| crystal | symmetry | case | observed | theory | theoretical smallest direct gap [eV] |
|---|---|---|---|---|---|
| Bi2Cu3O6Y | C2/m, No. 12 | - | - | MN12-SX | 2.882 |
| O6SnSr2Zr | P2_1/c, No. 14 | - | - | MS1 | 4.768 |
| C2H9N4O4As | Cc, No. 9 | - | - | r2SCAN+D3(BJ) | 5.405 |
| AgGaS2 (silver gallium disulfide) | P3m1, No. 156 | +3% uniaxial strain along [11-20], other dimensions held | unstrained AgGaS2 (I-42d): band gap 2.6 eV | GW (G₀W₀@HSE06) | 1.968 |